1. Ta4GaSiN2 (P-6m2): PET-OMat-S (machine-learned potential) formation energy from the elements -0.63 eV atom⁻¹
2. Ca4 In1 (I4/m): PET-OMAD-S (machine-learned potential) formation energy from the elements -0.20 eV atom⁻¹
3. Cr1 Fe2 Pd2 (I4/mmm): HSE06 (remark: doubtful) formation energy from the elements 0.07 eV atom⁻¹
4. Cu3 O5 Sr2 (Cmmm): SevenNet-0 (machine-learned potential) formation energy from the elements -1.52 eV atom⁻¹